{"formula": "TiMoC(110) surface", "sg": "I41md", "case": "6.0 Å slab", "xc": "DFT-PBEsol", "D(E) averaged from about 0.2 eV below to about 0.2 eV above EF [states/eV per atom]": 0.645}
{"formula": "BaSrSeTe", "sg": "R3m", "case": "(11-20) surface, 7.0 Å film", "xc": "DFT-PBEsol", "calculated smallest valence-to-conduction band gap at the same k-point [eV]": 1.125}